DFT results

crystal & space group & system & functional & result \\
\hline
Cu2GaInO4 & No. 12 & +1% uniaxial deformation along [001] & PET-OMAD-S (machine-learned potential) & strain energy per atom 0.644 meV per atom; uniaxial tensile stress (negative in compression) 1.608 GPa \\
HNa & No. 225 & +0.5% isotropic strain within the (001) plane & GGA-PBEsol & strain energy per atom 0.089 meV per atom; average in-plane normal stress (+ tensile, − compressive) 0.247 GPa \\